La3V2O7 (space group I4/mmm, #139) was studied in CHGNet 0.3.0 (machine-learned potential) (remark: not the ground state), where its lowest zone-center optical phonon frequency (negative if imaginary) equals -153.5 cm⁻¹. Within r2SCAN meta-GGA, Ti4Ag3Au5 (space group I4mm, #107) (I4mm ordered phase, 30% dissimilar pairs) is found to have an enthalpy of formation of -0.16 eV/atom. Within GGA-PBEsol, Sr2Zn4Ga3Sn (space group P-4m2, #115) ((110) plane strained biaxially by -1.2%) is found to have a volume per atom of 20.5 A^3/atom. W8SiC3 (space group R-3m) was studied in r2SCAN meta-GGA, where its density equals 15.88 g cm⁻³, its mean NN distance equals 2.175 Å, its lattice parameter along the a axis equals 6.063 Å, its c equals 15.12 Å and its mean first-shell distance ⟨R⟩ for the W site equals 2.164 Å. Rh7Sn3 (space group C2/m) (+1.5% uniaxial strain along [010]) was studied in r2SCAN meta-GGA, where its lattice parameter along the a axis equals 14.21 Å, its unit cell dimension b equals 4.108 Å, its c equals 5.549 Å, its density equals 11.48 g cm⁻³, its mean NN distance equals 2.696 Å and its smallest first-neighbour distance of tin equals 2.623 Å. Within EAM (force field), CoNiFeCu (space group Pmm2, #25) ((001) plane strained biaxially by +3%) is found to have an elastic strain energy of 13.57 meV/atom and a ⟨σ∥⟩ (tension positive) of 6.024 GPa. Within GGA-PBEsol, InAl2As3 (space group Cm) (Cm order) is found to have a strong-absorption edge at α = 10 × 10⁴ cm⁻¹ of 2.218 eV, a reflectivity at 589 nm of 37.74 %, a refractive index at 589 nm of 4.160, an imaginary part of the refractive index at 589 nm of 0.319, a refractive index at 193 nm of 1.026 and an imaginary part of the refractive index at 193 nm of 2.499. Mo2AlC MAX phase (space group P6_3/mmc, #194) was studied in MACE-MPA-0 (machine-learned potential), where its volume per atom equals 13.3 A^3/atom. Ti3Ni (space group I4/mmm, #139) was studied in PET-OMat-S (machine-learned potential), where its volume per atom equals 15.2 A^3/atom. Na3Cu3Sb2Se2S6 (space group P1, #1) was studied in HSE06 hybrid DFT, where its calculated smallest valence-to-conduction band gap at the same k-point equals 1.392 eV. Mg3Ga2O6 (space group R3m, #160) was studied in HSE06 hybrid DFT, where its calculated bandgap equals 4.22 eV. Within HSE06 hybrid DFT, Hg2Cd3Te5 (space group R3m) is found to have a volume per atom of 35.3 A^3/atom. Within rev-vdW-DF2, Zr3HfSe2Te6 (space group P2/m, #10) ((010) plane strained biaxially by -1.2%) is found to have a density of states within about 0.4 eV of the Fermi energy of 0.309 states/eV per atom, an elastic strain energy of 1.758 meV/atom and a ⟨σ∥⟩ (tension positive) of -0.859 GPa. face-centered cubic Ar (under 4.5 GPa pressure) was studied in rVV10, where its volume per atom equals 25.2 A^3/atom. Within PET-MAD-S 1.6 (machine-learned potential), Sc3As2Se (space group P-3m1, #164) (remark: without LO-TO splitting) is found to have a highest-frequency Γ mode without LO–TO splitting of 243 cm⁻¹. Within HSE03, Heusler Ni2CuSn (uniaxial [110] strain of +1%) is found to have a calculated bandgap of 0.00 eV.